First-principles data

1. hexagonal RuIr3Co3 intermetallic in P6_3/m, hexagonal, neutral vacant Ru site, 28-atom cell: DFT (r2SCAN) average DOS within approximately ±0.4 eV of the Fermi level 1.061 states/eV per atom, spin polarization near the Fermi level -1.81 %, max. atomic spin moment ms 2.021 μB
2. orthorhombic Cu2In intermetallic in Cmcm, orthorhombic: DFT (LDA) average DOS within approximately ±0.4 eV of the Fermi level 0.272 states/eV per atom
3. monoclinic tin molybdenum platinum selenide (SnMoPtSe6) in Cm, monoclinic: r2SCAN+rVV10 average DOS within approximately ±0.4 eV of the Fermi level 0.435 states/eV per atom
4. tetragonal gold silicide (Au6Si) in P4/mmm, tetragonal, Cu on the Au site (site 2 of 3), 1 in 24: MS-B86bl average DOS within approximately ±0.4 eV of the Fermi level 0.314 states/eV per atom
5. tetragonal CaRhAsF in P4/nmm, tetragonal, neutral vacant As site, 32-atom cell: DFT-PBEsol average DOS within approximately ±0.4 eV of the Fermi level 0.309 states/eV per atom
6. SrPdP in I41md: HISS average DOS within approximately ±0.4 eV of the Fermi level 0.339 states/eV per atom
7. tetragonal CaMgAg4Au intermetallic in I-4m2, tetragonal: DFT (r2SCAN) average DOS within approximately ±0.4 eV of the Fermi level 0.365 states/eV per atom, CaMgAg5–CaMgAu5 mixing energy (I-4m2 endmembers as reference) 1.746 meV atom⁻¹
8. MoVSe4 in Pmma, Cl substituting for Se (next to 1 Mo and 2 V), 1 in 16: DFT (r2SCAN) average DOS within approximately ±0.4 eV of the Fermi level 0.311 states/eV per atom, spin polarization near the Fermi level -29.80 %, total spin moment ms of the cell 2.551 μB, max. atomic spin moment ms 0.853 μB
9. tetragonal zinc nickel selenide (ZnNi2Se4) in I4_1/amd, tetragonal, neutral Zn self-interstitial, 28-atom cell: DFT-PBEsol (remark: doubtful: a label or description may not fit the structure that was computed) average DOS within approximately ±0.4 eV of the Fermi level 0.600 states/eV per atom
10. tetragonal NbRu2Ni intermetallic in P4/mmm, tetragonal, Hf on the Nb site, 1 in 8: DFT (r2SCAN) average DOS within approximately ±0.4 eV of the Fermi level 0.800 states/eV per atom
11. La2Cu3Ga in Fmmm, neutral La-on-Ga antisite, 36-atom cell: hybrid DFT (HSE06) average DOS within approximately ±0.4 eV of the Fermi level 0.682 states/eV per atom
12. Co3Sn7 in Im-3m, Sb substituting for Sn (7-fold site), 1 in 28: HISS average DOS within approximately ±0.4 eV of the Fermi level 0.261 states/eV per atom
13. orthorhombic Pt2PdAl intermetallic in Fmmm, orthorhombic, Ge on the Al site, 1 in 8: DFT (r2SCAN) average DOS within approximately ±0.4 eV of the Fermi level 0.507 states/eV per atom
14. tetragonal calcium nickel antimonide (CaNi4Sb2) in P4_2/mnm, tetragonal, neutral H interstitial, 28-atom cell: SOGGA11 average DOS within approximately ±0.4 eV of the Fermi level 0.843 states/eV per atom
15. V4MoCr3 in Pmmm, Fe substituting for Cr (14-fold site), 1 in 12: hybrid DFT (HSE06) average DOS within approximately ±0.4 eV of the Fermi level 0.619 states/eV per atom
16. tetragonal lanthanum palladium gallium nitride (LaPdGaN) in P4/nmm, tetragonal, neutral vacant N site, 32-atom cell: SCAN+rVV10 average DOS within approximately ±0.4 eV of the Fermi level 0.366 states/eV per atom
17. TaN in P-62m: hybrid DFT (HSE06) average DOS within approximately ±0.4 eV of the Fermi level 0.085 states/eV per atom
18. cubic YScRhNi intermetallic in F-43m, cubic, Ti on the Sc site, 1 in 8: DFT-PBEsol average DOS within approximately ±0.4 eV of the Fermi level 0.661 states/eV per atom
19. tetragonal lanthanum cobalt nickel nitride (La2CoNiN) in P4/mmm, tetragonal, neutral vacant Ni site, 30-atom cell: hybrid DFT (HSE06) average DOS within approximately ±0.4 eV of the Fermi level 0.433 states/eV per atom
20. orthorhombic lanthanum palladium gallium silicide (La2Pd4Ga3Si) in C222, orthorhombic, Hg on the Ga site (4-fold site), 1 in 9: r2SCAN+D3(BJ) average DOS within approximately ±0.4 eV of the Fermi level 0.532 states/eV per atom
21. hexagonal Ag2Al intermetallic in P-62m, hexagonal, neutral Al antisite on the Ag site (12-fold site), 27-atom cell: DFT (r2SCAN) (remark: doubtful) average DOS within approximately ±0.4 eV of the Fermi level 0.281 states/eV per atom
22. β-Nb2C, B on the C site (site 2 of 2), 1 in 9: optPBE-vdW average DOS within approximately ±0.4 eV of the Fermi level 0.558 states/eV per atom
23. tetragonal strontium copper tin germanide (Sr2Cu4SnGe3) in P-4m2, tetragonal, neutral Cu antisite on the Sn site, 40-atom cell: optPBE-vdW average DOS within approximately ±0.4 eV of the Fermi level 0.418 states/eV per atom
24. mitrofanovite Pt3Te4, Pd on the Pt site (next to 6 Te), 16.7% Pd: BEEF-vdW average DOS within approximately ±0.4 eV of the Fermi level 0.352 states/eV per atom
25. Sr2Ag3In6 in P-62m: hybrid DFT (HSE06) average DOS within approximately ±0.4 eV of the Fermi level 0.333 states/eV per atom
26. tetragonal Sc3CoCu2 intermetallic in P4/mmm, tetragonal: HISS average DOS within approximately ±0.4 eV of the Fermi level 0.449 states/eV per atom, spin polarization near the Fermi level 11.42 %, max. atomic spin moment ms 1.545 μB
27. orthorhombic iridium cadmium silicide (Ir4Cd3Si) in Fmmm, orthorhombic: DFT (LDA) average DOS within approximately ±0.4 eV of the Fermi level 0.488 states/eV per atom
28. Ta3Mn7FeAl in P3m1, neutral Al-on-Ta antisite (next to 3 Al, 3 Fe, 9 Mn and 1 Ta), 36-atom cell: DFT (r2SCAN) average DOS within approximately ±0.4 eV of the Fermi level 0.902 states/eV per atom, spin polarization near the Fermi level 20.66 %, max. atomic spin moment ms 2.299 μB
29. TiV2Ge2 in P4/mbm: AM05 average DOS within approximately ±0.4 eV of the Fermi level 0.605 states/eV per atom
30. L12 TiPt3, Li on the Ti site, 1 in 8: DFT-PBEsol (remark: doubtful) average DOS within approximately ±0.4 eV of the Fermi level 0.430 states/eV per atom
31. trigonal Zr2TiRe8Al intermetallic in P3m1, trigonal: DFT (r2SCAN) average DOS within approximately ±0.4 eV of the Fermi level 0.737 states/eV per atom, Ti3Re8Al–Zr3Re8Al mixing energy (P3m1 endmembers as reference) -0.067 meV atom⁻¹
32. MgZn2-type KAg2, Rb on the K site, 1 in 12: DFT (r2SCAN) average DOS within approximately ±0.4 eV of the Fermi level 0.290 states/eV per atom